DFT results

We ran r2SCAN ΔSCF on an In atom (with a share of the trapped electrons; neighbours O at 2.15, 2.17, 2.20 and 2.34 Å; nearest metal In at 2.85 Å; 2.62 Å from the defect) at interstitial H (charge -1; as a hydroxyl; nearest metals Ga at 2.4 Å, In at 2.6 Å, In at 2.6 Å, In at 2.6 Å and In at 2.9 Å) in amorphous In-Ga-Zn oxide (In:Ga:Zn = 2:2:1) (remark: not checked against measurements; a learned potential made the glass; it may ionize in a larger cell; metals trap two of the electrons, and in HSE06 such forms are almost never as stable as charge +1; without the cell's charged background, about 0.2 eV higher per unit of positive charge) and found that its core-level In 3d binding-energy shift (relative to its element's mean in the defect-free film) is -0.55 eV.